Simulation summary

formula  symmetry  theory  electron band mass [mₑ]
Ca6SO2I6  P-31m  HSE06+D3(BJ)  0.65